First-principles data

Task: estimate the B2GP-PLYP-D3(BJ)//ωB97X-D3(BJ) result for the ionizing electron–NbF5(OH2) collision in the gas phase that yields the NbF5 cation, a neutral H2O fragment and 2 free electrons (remark: not checked against measurements).
Answer: thermochemical reaction threshold ΔE(0 K) 14.04 eV

Q: What does B2GP-PLYP-D3(BJ)//ωB97X-D3(BJ) give for the gas-phase dissociative electron attachment e⁻ + SiCl(OH)3 → SiCl(OH)2 + OH⁻ (remark: not checked against measurements)?
A: The thermochemical reaction threshold ΔE(0 K) is 3.97 eV.

Task: estimate the ωB97M-V//ωB97X-D3(BJ) result for the gas-phase dissociative electron attachment e⁻ + ZrCl4(NHMe2) → ZrCl3(NHMe2) + Cl⁻ (remark: not checked against measurements).
Answer: thermochemical reaction threshold ΔE(0 K) 1.10 eV

Q: What does PBE0-D3(BJ)//ωB97X-D3(BJ) give for the gas-phase dissociative ionization e⁻ + AsMe2Ph → AsMePh + CH3⁺ + 2 e⁻ (remark: not checked against measurements)?
A: The thermochemical reaction threshold ΔE(0 K) is 12.57 eV.

Q: What does PBE0-D3(BJ)//ωB97X-D3(BJ) give for the gas-phase dissociative electron attachment e⁻ + Rh(C5Me5)(CO) → Rh(C5Me5)⁻ + CO (remark: not checked against measurements; a ground state's spin is unsure)?
A: The thermochemical reaction threshold ΔE(0 K) is 1.61 eV.

Q: What does ωB97M-V//ωB97X-D3(BJ) give for dissociative electron ionisation of an isolated SeOCl2 molecule into SeOCl⁺, atomic chlorine and 2 outgoing electrons (remark: not checked against measurements)?
A: The thermochemical reaction threshold ΔE(0 K) is 11.72 eV.

Q: What does CCSD(T)//ωB97X-D3(BJ) give for the gas-phase electron-impact dissociative ionization OAc + e⁻ → CH3⁺ + CO2 + 2e⁻ (parent molecule: the neutral radical of the acetato ligand) (remark: not checked against measurements)?
A: The thermochemical reaction threshold ΔE(0 K) is 9.13 eV.

Q: What does PBE0-D3(BJ)//ωB97X-D3(BJ) give for the gas-phase dissociative electron attachment e⁻ + Nb(NtBu)Br3 → NbBr3 + NtBu⁻ (remark: not checked against measurements; the double hybrid and the other functionals disagree)?
A: The thermochemical reaction threshold ΔE(0 K) is 5.31 eV.

Task: estimate the ωB97M-V//ωB97X-D3(BJ) result for the gas-phase dissociative ionization e⁻ + AlCl2(NHMe) → AlCl(NHMe)⁺ + Cl + 2 e⁻ (remark: not checked against measurements).
Answer: thermochemical reaction threshold ΔE(0 K) 12.25 eV

Task: estimate the CCSD(T)//ωB97X-D3(BJ) result for the electron-impact fragmentation of FCN gas into the anion CF⁻ and the atomic cation N⁺ (parent molecule: cyanogen fluoride) (remark: not checked against measurements).
Answer: thermochemical reaction threshold ΔE(0 K) 21.21 eV

Q: What does B2GP-PLYP-D3(BJ)//ωB97X-D3(BJ) give for dissociative electron ionisation of an isolated HfF2 molecule into HfF⁺, atomic fluorine and 2 outgoing electrons (remark: not checked against measurements; the spin-orbit correction may lower a closed shell slightly too much)?
A: The thermochemical reaction threshold ΔE(0 K) is 13.90 eV.

Task: estimate the B2GP-PLYP-D3(BJ)//ωB97X-D3(BJ) result for dissociative electron capture by gaseous CH3CHF2 to give CH3CHF + F⁻ (parent molecule: 1,1-difluoroethane) (remark: not checked against measurements).
Answer: thermochemical reaction threshold ΔE(0 K) 1.72 eV

Task: estimate the CCSD(T)//ωB97X-D3(BJ) result for the gas-phase dissociative electron attachment e⁻ + GeMeI3 → GeI3⁻ + CH3 (remark: not checked against measurements).
Answer: thermochemical reaction threshold ΔE(0 K) -0.76 eV

Q: What does ωB97M-V//ωB97X-D3(BJ) give for the electron-induced ion-pair dissociation of gaseous CoCl2(NH3) into NH3⁺ and CoCl2⁻ (remark: not checked against measurements)?
A: The thermochemical reaction threshold ΔE(0 K) is 8.66 eV.

Q: What does r2SCAN-D4//ωB97X-D3(BJ) give for SiH3⁻ formation from TeH(SiH3) by gas-phase DEA with loss of neutral TeH (remark: not checked against measurements)?
A: The thermochemical reaction threshold ΔE(0 K) is 1.25 eV.

Q: What does ωB97M-V//ωB97X-D3(BJ) give for the gas-phase dissociative electron attachment e⁻ + ZnEt(nPr) → ZnEt⁻ + nPr (remark: not checked against measurements)?
A: The thermochemical reaction threshold ΔE(0 K) is 2.08 eV.